{"compound": "LaCdScO4", "space_group": "Pnma, #62", "method": "TASK", "theoretical excess of the least direct gap over the band gap in TASK [eV]": 0.10}
{"compound": "Sr3AgHBrF3", "space_group": "Imm2, #44", "method": "TASK", "theoretical excess of the least direct gap over the band gap in TASK [eV]": 0.35}